Simulation summary

Within RPA@r²SCAN, trigonal In2AlPAs2 (P-3m1) is found to have a formation energy of -0.15 eV per atom.

Within SG4, monoclinic SnMoS3Se (C2/m) (remark: doubtful: it includes the strain energy of another functional's geometry) is found to have a formation energy of -0.33 eV per atom.

rhombohedral OsCuO3 (R-3) was studied in optPBE-vdW (remark: doubtful: it relaxed to a cell whose proportions differ from the given one's by over 8%), where its formation energy equals -0.84 eV per atom.

Within r²SCAN+D3(BJ)-ATM, tetragonal Ti5Ir (P4/mmm) is found to have a formation energy of -0.34 eV per atom.

rhombohedral AgCu2In4 (R-3m) was studied in PET-OMat-S (machine-learned potential), where its formation energy equals 0.01 eV per atom.

Within GGA-PBEsol, Mo2TiSi2C5 (P3m1) is found to have a formation energy of 0.21 eV per atom.

Within HSE06, tetragonal BaMgAuSi2 (I-4m2) is found to have a formation energy of -0.45 eV per atom.

tetragonal La3Au2 (I4/mmm) was studied in r²SCAN, where its formation energy equals -0.69 eV per atom.